Simulation summary

Formula  Symmetry  Case  Theory  Remark  Result  experiment
scandium bismuthide (ScBi)  Pm3̄m  -  WC  -  density of states within about 0.2 eV of the Fermi level 1.465 states/eV per atom  -
Fe2Pt2CoNi2  C2/m  -  DFT-PBEsol  -  density of states within about 0.2 eV of the Fermi level 0.932 states/eV per atom; spin polarisation near the Fermi level -63.86 %; largest spin moment on one atom 2.762 μB  -
Ba₂InLi₆  P3̄m1  +3% uniaxial strain along [0001]  DFT-PBEsol  doubtful: the k-mesh, or the interpolation on it, may be too coarse  density of states within about 0.2 eV of the Fermi level 0.571 states/eV per atom; energy relative to the unstrained cell 0.830 meV/atom; uniaxial stress, positive in tension 0.492 GPa  -
Al₄NPSb₂  R3m  on the lattice of Ga4NPSb2  revTPSS  -  density of states within about 0.2 eV of the Fermi level 0.120 states/eV per atom  -
Mo₂ReS₄Se₂  Cm  -1.5% biaxial strain in the (001) plane  rev-vdW-DF2  doubtful: the average over energy may be far from the value at the Fermi level itself, and can even change the other way  density of states within about 0.2 eV of the Fermi level 0.520 states/eV per atom  -
Hf₂MoSe₆  C2/m  -  r²SCAN+rVV10  -  density of states within about 0.2 eV of the Fermi level 0.348 states/eV per atom; spin polarisation near the Fermi level 85.30 %; largest spin moment on one atom 1.832 μB  -
B₂CoO₆Pb  R3̄  on the lattice of CoB2SnO6  DFT-r2SCAN  doubtful: the cells may be in different spin or electronic states, so their differences needn't come from the stated change  density of states within about 0.2 eV of the Fermi level 0.473 states/eV per atom  -
Cu₂Ir₃Zn₃  Immm  -  DFT-PBEsol  -  density of states within about 0.2 eV of the Fermi level 0.681 states/eV per atom  -
tetramanganese nitride (Mn₄N)  Pm3̄m  +0.8% uniaxial strain along [111]  DFT-PBEsol  doubtful  density of states within about 0.2 eV of the Fermi level 0.968 states/eV per atom; spin polarisation near the Fermi level 59.03 %; largest spin moment on one atom 3.065 μB; energy relative to the unstrained cell 0.703 meV/atom; uniaxial stress, positive in tension 2.785 GPa  unstrained Mn4N (Pm-3m): ordered moment = 3.9 μB (for Mn, corner Mn site)
Mo2Ag2CuAl3  P4mm  -  WC  -  density of states within about 0.2 eV of the Fermi level 0.522 states/eV per atom  -
palladium (Pd)  Im3̄m  -  DFT-r2SCAN  -  density of states within about 0.2 eV of the Fermi level 1.187 states/eV per atom; mean Fermi velocity 5.076 10⁵ m/s  -
famatinite-type AsCu₃Se₄  -  +0.5% biaxial strain in the (110) plane  DFT-PBEsol  -  density of states within about 0.2 eV of the Fermi level 0.341 states/eV per atom; energy relative to the unstrained cell 0.203 meV/atom; mean in-plane stress, positive in tension 0.521 GPa  -
ruthenium(IV) oxide (RuO₂)  P4₂/mnm  +3% shear strain between [110] and [001]  TASK  -  density of states within about 0.2 eV of the Fermi level 0.516 states/eV per atom  -
PbSiGe6  I-4  -0.75% biaxial strain in the (110) plane  DFT-r2SCAN  -  density of states within about 0.2 eV of the Fermi level 0.009 states/eV per atom; energy relative to the unstrained cell 1.479 meV/atom; mean in-plane stress, positive in tension -1.148 GPa  -
SiSnTe₃  P3̄1m  -1.5% biaxial strain in the (0001) plane  r²SCAN+rVV10  -  density of states within about 0.2 eV of the Fermi level 0.357 states/eV per atom; energy relative to the unstrained cell 3.348 meV/atom; mean in-plane stress, positive in tension -1.198 GPa  -
AuMgRuTa  F4̄3m  on the lattice of MgTaRuIr  DFT-PBEsol  -  density of states within about 0.2 eV of the Fermi level 0.752 states/eV per atom; mean Fermi velocity 3.843 10⁵ m/s; elastic constant C11 231.2 GPa; elastic constant C12 265.1 GPa; elastic constant C44 95.23 GPa  -
PbSe₅Zn₄  I4/mmm  -  AM05  -  density of states within about 0.2 eV of the Fermi level 0.150 states/eV per atom  -
AlAu₂GaSr  I4̄m2  -  OFR2  -  density of states within about 0.2 eV of the Fermi level 0.480 states/eV per atom  -
FeNi₃Pt₄  P4/mmm  -  PBEsol+SOC  -  density of states within about 0.2 eV of the Fermi level 1.404 states/eV per atom; largest spin moment on one atom 2.893 μB; largest orbital moment on one atom, in size 0.071 μB  -
Pb₂Rh  Fm3̄m  -  rSCAN  -  density of states within about 0.2 eV of the Fermi level 0.490 states/eV per atom; mean Fermi velocity 7.664 10⁵ m/s  -
Ag₃Pd₂Sn  C2  at 5 GPa  AM05  -  density of states within about 0.2 eV of the Fermi level 0.343 states/eV per atom  -
Pt₃Rh  P4/nmm  -  DFT-r2SCAN  -  density of states within about 0.2 eV of the Fermi level 1.595 states/eV per atom  -
Pt₂Si₃  P6₃/mmc  at 12 GPa  DFT-HSE06  -  density of states within about 0.2 eV of the Fermi level 0.193 states/eV per atom  -
Hf₂Se₃  R3̄  -  DFT-r2SCAN  -  density of states within about 0.2 eV of the Fermi level 0.358 states/eV per atom  -